Computed values

gaseous HfF, name: hafnium monofluoride / PBE0-D3(BJ)//ωB97X-D3(BJ) (remark: not checked against measurements; more diffuse functions might bind the anion more; the ion is at best metastable) / adiabatic electron affinity (AEA): 0.22 eV
gaseous ZnMe(NMe3), name: methyl(trimethylamine)zinc / ωB97M-V//ωB97X-D3(BJ) (remark: not checked against measurements) / AEA (anion consists of loosely bound fragments): 0.59 eV